DFT (PBEsol) gives orthorhombic Mn2IrRh2PtAlGa [I212121, no. 24] an average distance d_avg from Ga to the 14 nearest atoms of 2.781 Å.
r2SCAN meta-GGA predicts that monoclinic Ru3Pd3Al4Ga2 [C2/m, no. 12] has an average distance d_avg from Ga to the 14 nearest atoms of 2.791 Å and an average distance d_avg from Al to the 14 nearest atoms of 2.786 Å.
r2SCAN meta-GGA gives monoclinic Fe12GaSn [P2/m, no. 10] an average distance d_avg from Ga to the 14 nearest atoms of 2.693 Å and an average distance d_avg from Sn to the 14 nearest atoms of 2.740 Å.